| compound | space group | method | remark | result |
|---|---|---|---|---|
| Pb5CdSeTe5 | P3m1 | GFN1-xTB (tight binding) | without LO-TO splitting | top optical phonon 170 cm⁻¹ |
| Ba3ScCo2O9 | P-3m1 | BEEF-vdW | doubtful: it includes the strain energy of another functional's geometry | energy of formation -2.13 eV per atom |